Q: What does hybrid DFT (HSE06) give for Ti-site Na in tetragonal O3PbTi (using elemental reference phases for the atomic chemical potentials) (remark: a hybrid suits this metal reservoir poorly; not checked against measurements)?
A: The defect formation energy at mid-gap is 5.80 eV, the equilibrium charge state for a mid-gap Fermi level is -3 e, the defect formation energy ΔH_D,q (q = -1, E_F = E_V) is 9.79 eV and the defect formation energy ΔH_D,q (q = -3, E_F = E_V) is 10.52 eV.